Computed values

Within r²SCAN, the (001) facet of anti-rutile dititanium nitride (7.5 Å film) is found to have a density of states within about 0.2 eV of the Fermi level of 0.949 states/eV per atom. Within HSE06, the (110) facet of tetragonal Mg3Y2Sc [P4/mmm, No. 123] (7.8 Å film) is found to have a density of states within about 0.2 eV of the Fermi level of 0.850 states/eV per atom. The (001) surface of Ta3Mo8 [C2/m] (11.9 Å film) was studied in r²SCAN, where its density of states within about 0.2 eV of the Fermi level equals 0.729 states/eV per atom. The (100) facet of tetragonal Mg2LaZn4 [I4/mmm, No. 139] (3.5 Å film) was studied in optB88-vdW, where its density of states within about 0.2 eV of the Fermi level equals 0.841 states/eV per atom. The (110) facet of tetragonal Hf2ZrCo3 [P4/mmm, No. 123] (4.4 Å film) was studied in HSE12s, where its density of states within about 0.2 eV of the Fermi level equals 0.579 states/eV per atom, its spin polarisation near the Fermi level equals -31.11 % and its largest spin moment on one atom equals 1.732 μB. Within PBEsol, the (11-20) surface of SrMgPd4Sn2 [R-3m] (11.3 Å film) (remark: doubtful) is found to have a density of states within about 0.2 eV of the Fermi level of 0.480 states/eV per atom. The (100) facet of orthorhombic Rh5Al [Cmmm, No. 65] (11.3 Å film) was studied in HSE06, where its density of states within about 0.2 eV of the Fermi level equals 0.828 states/eV per atom. Within rev-vdW-DF2, the (110) facet of tetragonal ScZrZn2 [P4/mmm, No. 123] (11.5 Å film) is found to have a density of states within about 0.2 eV of the Fermi level of 0.885 states/eV per atom. The (001) facet of orthorhombic Y2GeSb [Cmcm, No. 63] (6.1 Å film) was studied in PBEsol, where its density of states within about 0.2 eV of the Fermi level equals 0.638 states/eV per atom. Within PBEsol, Pt4Ni5 [C2/m] is found to have a density of states within about 0.2 eV of the Fermi level of 1.527 states/eV per atom, a spin polarisation near the Fermi level of -52.44 %, a shear modulus (Hill average) of 91.02 GPa, a Young's modulus (Hill average) of 243.2 GPa, a largest spin moment on one atom of 0.767 μB and a Poisson's ratio (Hill average) of 0.336. Within PBEsol, the (110) surface of MoRu3Al2 [P4/mmm] (6.3 Å film) (remark: doubtful: this method may have relaxed the cell to another structure than the given one) is found to have a density of states within about 0.2 eV of the Fermi level of 1.009 states/eV per atom. The (010) facet of monoclinic ordered InP0.5Sb0.5 [P21/m, No. 11] (5.5 Å film) was studied in PBEsol, where its density of states within about 0.2 eV of the Fermi level equals 0.524 states/eV per atom. Within HSE06, the (110) facet of orthorhombic TaNbNi [Fmmm, No. 69] (8.4 Å film) is found to have a density of states within about 0.2 eV of the Fermi level of 0.630 states/eV per atom. Within r²SCAN, a (10-10) film of Pd6Sn2Si (about 12 Å thick (on the ordered crystal's own axes), with Ag for the outermost Pd) is found to have a density of states within about 0.2 eV of the Fermi level of 0.306 states/eV per atom. monoclinic Ca2Pd2Bi [C2/c, No. 15] was studied in r2SCAN+SOC, where its density of states within about 0.2 eV of the Fermi level equals 0.405 states/eV per atom. Within PBEsol, a thin (11-20)-oriented layer of MgSc2Au4In (about 12 Å thick ({110} on the underlying cubic axes), with Sn for the outermost In) is found to have a density of states within about 0.2 eV of the Fermi level of 0.536 states/eV per atom. Within PBEsol+SOC, hexagonal SmAgPb [P63mc, No. 186] (remark: doubtful) is found to have a density of states within about 0.2 eV of the Fermi level of 3.410 states/eV per atom. The (100) surface of U2Ir2Sn [P4/mbm] (7.6 Å film) was studied in rVV10, where its density of states within about 0.2 eV of the Fermi level equals 2.017 states/eV per atom, its spin polarisation near the Fermi level equals 63.15 % and its largest spin moment on one atom equals 2.047 μB. Within r²SCAN, rhombohedral Rh2Co5Ni [R3m, No. 160] is found to have a density of states within about 0.2 eV of the Fermi level of 0.967 states/eV per atom, a spin polarisation near the Fermi level of -68.61 % and a largest spin moment on one atom of 2.056 μB. The (010) surface of YbPtGe [Pnma] (8.7 Å film) was studied in HISS (remark: doubtful), where its density of states within about 0.2 eV of the Fermi level equals 0.301 states/eV per atom. The (10-10) facet of hexagonal Sc3RhNi2Sn3 [P-62m, No. 189] (6.3 Å film) was studied in HSE06, where its density of states within about 0.2 eV of the Fermi level equals 0.452 states/eV per atom. The (001) facet of tetragonal La4YSe5 [I4/m, No. 87] (9.0 Å film) was studied in HSE06 (remark: doubtful), where its density of states within about 0.2 eV of the Fermi level equals 0.387 states/eV per atom. tetragonal cobalt monoboride [I41/amd, No. 141] was studied in PBEsol, where its density of states within about 0.2 eV of the Fermi level equals 0.714 states/eV per atom. Within r²SCAN, the (100) surface of HfTiV2O8 [Cmmm] (9.7 Å film) is found to have a density of states within about 0.2 eV of the Fermi level of 0.095 states/eV per atom, a spin polarisation near the Fermi level of 100 % and a largest spin moment on one atom of 0.916 μB.